Calculated properties

Substitutional selenium on the tellurium site (next to 2 Au) in K2ThAu2Te4 (C2/m) (1 in 16) was studied in r²SCAN, where its unit-cell edge length a equals 17.45 angstrom, its length of lattice vector b equals 4.571 angstrom, its lattice parameter c equals 8.458 angstrom, its average of the 2 shortest interatomic distances from the doping site equals 2.617 angstrom and its lattice volume change on a per-atom basis equals -0.457 %.
Substitutional lead on the aluminum site (site 2 of 2) in SrAl2Te4 (P4/nbm) (1 in 8) was studied in r²SCAN, where its unit-cell edge length a equals 8.414 angstrom, its lattice parameter c equals 6.901 angstrom, its average of the 4 shortest interatomic distances from the doping site equals 2.968 angstrom and its lattice volume change on a per-atom basis equals 3.124 %.